| crystal | space group | case | theory | remark | mean outward shift of the defect site's first shell of neighbours [Å] | largest shift of a host atom [Å] |
|---|---|---|---|---|---|---|
| SnGeIn4Se8 | R3m | neutral In vacancy (6-fold site), 28-atom cell | PBEsol | - | -0.106 | 0.283 |
| rhombohedral Rb2ScInCl6 | R-3 | V_Rb (q = 0), 30-atom cell | HSE06 | - | 0.277 | 0.481 |
| tetragonal SrRh2SiGe | I4mm | V_Si (q = 0), 25-atom cell | r2SCAN | - | 0.054 | 0.115 |
| tetragonal Ta4Ir5Zn | P4/mmm | Zn_Ta (q = 0) (site 2 of 2), 40-atom cell | r2SCAN | - | -0.047 | 0.091 |
| triclinic Pt2Pd4GeSi2 | P1 | Ge_Si (q = 0) (site 2 of 2), 27-atom cell | r2SCAN | - | 0.042 | 0.060 |
| monoclinic BaLaAgS3 | C2/m | Ba_La (q = 0), 36-atom cell | r2SCAN | - | 0.204 | 0.556 |
| monoclinic ordered InGaS0.5Te2.5 | Cm | V_In (q = 0) (next to 1 S and 3 Te), 30-atom cell | r2SCAN | - | -0.085 | 1.062 |
| monoclinic YCo2Zn10 | C2/m | Zn_Co (q = 0), 26-atom cell | r2SCAN | - | 0.056 | 0.092 |
| orthorhombic Pb3SnS4 | Pmn2_1 | V_Pb (q = 0) (site 1 of 2), 32-atom cell | HSE06 | - | 0.280 | 0.809 |
| trigonal Ba3Au2Zn2As4 | P-3m1 | V_Ba (q = 0) (next to 6 As and 6 Au), 33-atom cell | r2SCAN | - | 0.004 | 0.056 |
| trigonal Pt2AgSe3 | P-3m1 | Se_Pt (q = 0) (6-fold site), 36-atom cell | r2SCAN | - | 0.142 | 0.143 |
| tetragonal Ta2NbIr | P4_2/mmc | V_Ir (q = 0), 32-atom cell | r2SCAN | - | 0.010 | 0.018 |
| VRuCoSi3 | R3m | neutral Co vacancy, 24-atom cell | r2SCAN | - | 0.022 | 0.446 |
| tetragonal Ba2FeTaO6 | P4/mmm | Fe_Ba (q = 0), 30-atom cell | r2SCAN | not the ground state | -0.007 | 0.263 |
| Co5NiAgCu | P2 | neutral Ag vacancy, 32-atom cell | r2SCAN | - | -0.115 | 0.170 |
| VRuIr6 | P4/mmm | neutral V-on-Ru antisite, 32-atom cell | r2SCAN | - | -0.012 | 0.014 |
| orthorhombic BaCu2S2 | Pnma | V_S (q = 0) (site 1 of 2), 40-atom cell | r2SCAN | - | -0.693 | 1.143 |
| tetragonal VNi14Si | P4/mmm | Vac_Ni (q = 0) (site 2 of 5), 32-atom cell | r2SCAN | doubtful | -0.024 | 0.038 |
| rhombohedral Ta2CoAl3 | R-3m | Al_Ta (q = 0), 24-atom cell | r2SCAN | - | 0.002 | 0.143 |
| triclinic FrSbO3 | P-1 | V_O (q = 0), 30-atom cell | HSE06 | - | 0.112 | 0.529 |
| tetragonal MgNiSi3 | I4mm | Si_Mg (q = 0), 25-atom cell | r2SCAN | - | 0.016 | 0.294 |
| tetragonal Ba2CuZn3Sn4 | P-4m2 | V_Zn (q = 0) (4-fold site), 30-atom cell | r2SCAN | - | -0.086 | 0.124 |
| Ba2Pt3PdZn4 | P-4m2 | neutral Zn vacancy (site 2 of 3), 30-atom cell | r2SCAN | - | 0.131 | 0.131 |
| tetragonal ordered W0.5Mo0.5Ge0.25Si1.75 | P4mm | W_Mo (q = 0) (next to 1 Ge and 9 Si), 48-atom cell | r2SCAN | - | 0.001 | 0.004 |